First-principles data

1. Rb2C6O4Br2·2H2O [P21/c], electrons: r²SCAN + spin-orbit coupling (remark: The undoped crystal's own electrons and holes change the coefficient by 10 μV/K or more up to 10¹⁸ per cm³ at 900 K, and the second set's often at heavier doping and lower temperature too. Those values hang on the gap, and on giving electrons and holes the same relaxation time. r2SCAN usually makes a gap too narrow. HSE06 gives these bands a gap of 2.29 eV; The electrons are so heavy that they may hop rather than move in bands, which the calculation assumes) thermoelectric power at 600 K and a carrier density of 1e+18 cm⁻³ -768 μV/K, thermoelectric power at 600 K and a carrier density of 1e+19 cm⁻³ -569 μV/K, thermoelectric power at 600 K and a carrier density of 1e+20 cm⁻³ -370 μV/K, thermoelectric power at 600 K and a carrier density of 1e+21 cm⁻³ -162 μV/K
2. MgZn2P2 [P-3m1], holes: HSE06 + spin-orbit coupling thermoelectric power at 600 K and a carrier density of 1e+18 cm⁻³ 638 μV/K, thermoelectric power at 600 K and a carrier density of 1e+19 cm⁻³ 440 μV/K, thermoelectric power at 600 K and a carrier density of 1e+20 cm⁻³ 248 μV/K, thermoelectric power at 600 K and a carrier density of 1e+21 cm⁻³ 82 μV/K
3. TaO5As [P4/n], holes: r²SCAN + spin-orbit coupling thermoelectric power at 600 K and a carrier density of 1e+18 cm⁻³ 850 μV/K, thermoelectric power at 600 K and a carrier density of 1e+19 cm⁻³ 652 μV/K, thermoelectric power at 600 K and a carrier density of 1e+20 cm⁻³ 454 μV/K, thermoelectric power at 600 K and a carrier density of 1e+21 cm⁻³ 256 μV/K
4. Sr3Ga2N4 [Pnna], holes: HSE06 + spin-orbit coupling thermoelectric power at 600 K and a carrier density of 1e+18 cm⁻³ 806 μV/K, thermoelectric power at 600 K and a carrier density of 1e+19 cm⁻³ 608 μV/K, thermoelectric power at 600 K and a carrier density of 1e+20 cm⁻³ 409 μV/K, thermoelectric power at 600 K and a carrier density of 1e+21 cm⁻³ 211 μV/K